First-principles data

We ran r²SCAN on A15 Mo3Ir and found that its formation energy is -0.09 eV atom⁻¹.